Calculated properties

Be-doped GaAs (F-43m, 8.1×10²⁰ cm⁻³, 3.7% of Ga sites substituted), periodic charge-neutral doping, pristine r2SCAN lattice constants, SOC not included by LAK on r2SCAN geometries (remark: the same calculation in HSE06 missed its lab check) => calculated bandgap shift upon doping, measured between the host-like band edges 0.011 eV